Simulation summary

| compound | space group | system | theory | remark | energy of substitution [eV] |
|---|---|---|---|---|---|
| chalcopyrite CuGaS2 | I-42d | Hg substituting for Cu, 1 in 8 | PBEsol | doubtful | 2.01 |
| indium aluminum arsenide (InAl3As4) | I4/mmm | silicon-for-aluminum substitution (site 2 of 2), 1 in every 12 substituted | SevenNet-l3i5 (machine-learned potential) | - | 0.46 |
| InGaPSb | P3m1 | nitrogen-for-phosphorus substitution (next to 1 Ga and 3 In), 1 in every 8 substituted | PBE+D3 | doubtful: it includes the strain energy of another functional's geometry | 1.09 |
| intermetallic FeNiCu | P3m1 | platinum-for-iron substitution, 1 in every 9 substituted | PBEsol | - | -0.49 |
| face-centered cubic Ru | - | gold on a lattice site, 1 in every 27 substituted | SevenNet-l3i5 (machine-learned potential) | - | 0.98 |
| tungsten molybdenum sulfide (WMoS4) | P-6m2 | niobium-for-molybdenum substitution, 1 in every 4 substituted | r2SCAN | doubtful: it includes the strain energy of another functional's geometry | -0.43 |
| HfOS | P2_13 | phosphorus-for-sulfur substitution, 1 in every 8 substituted | MACE-MPA-0 (machine-learned potential) | - | 2.30 |
| NbSnS2 | P63/mmc | In substituting for Sn, 1 in 8 | r2SCAN | - | -0.21 |
| osmium oxide (OsO3) | Pm-3m | chlorine-for-oxygen substitution, 1 in every 24 substituted | LDA | doubtful: it includes the strain energy of another functional's geometry | 1.99 |
| Cu2FeGeS4 | Fmm2 | Li substituting for Fe, 1 in 4 | PET-OMat-S (machine-learned potential) | - | -2.00 |
| C15 CaAl2 | Fd-3m | lead-for-aluminum substitution, 1 in every 16 substituted | r2SCAN | - | 0.22 |
| InGa2PAs2 | P3m1 | zinc-for-indium substitution, 1 in every 4 substituted | AM05 | doubtful: it includes the strain energy of another functional's geometry | 0.35 |
| cubic BaZrO3 | Pm-3m | Ca substituting for Ba, 1 in 8 | PBEsol | - | 0.60 |
| delta-MoN | P6_3mc | oxygen-for-nitrogen substitution (site 2 of 2), 1 in every 16 substituted | r2SCAN | - | -1.33 |
| indium phosphide (InP) | I-4m2 | tin-for-indium substitution, doped at 1 in 16, biaxially strained by -0.5% in the (001) plane | PET-OMat-S (machine-learned potential) | - | 0.47 |
| GaInN2 | R-3m | Si substituting for In, 1 in 7 | MACE-MPA-0 (machine-learned potential) | - | -1.36 |
| cubic spinel Ge3N4 | - | indium-for-germanium substitution (4-fold site), 1 in every 12 substituted | PBEsol | - | 2.11 |
| indium gallium aluminum arsenide (In3GaAl3As7) | Cm | sulfur-for-arsenic substitution (site 3 of 7), 1 in every 21 substituted | PBEsol | doubtful | -0.01 |
| InGaSSe | R3m | chlorine-for-sulfur substitution (next to 3 In), 1 in every 8 substituted | SevenNet-l3i5 (machine-learned potential) | doubtful: it includes the strain energy of another functional's geometry | -0.39 |
| NbSi5C6 | P3m1 | phosphorus-for-carbon substitution (site 4 of 6), 1 in every 24 substituted | PBE | doubtful: it includes the strain energy of another functional's geometry | 1.49 |
| tantalum nitride (TaN) | P-62m | niobium-for-tantalum substitution (3-fold site), 1 in every 18 substituted | PET-OMAD-S (machine-learned potential) | - | -0.01 |
| hafnium tantalum molybdenum silicide (HfTaMoSi6) | P2 | tungsten-for-tantalum substitution, 1 in every 4 substituted | PBEsol | - | 0.64 |
| Bi2Sb2SeSTe4 | - | Pb substituting for Sb (site 2 of 2) in a sheet, 1 in 4 | MACE-MPA-0 (machine-learned potential) | - | -0.29 |
| cesium silver aluminum chloride (Cs2AgAlCl6) | Fm-3m | germanium-for-aluminum substitution, 1 in every 4 substituted | MACE-MPA-0 (machine-learned potential) | - | 2.47 |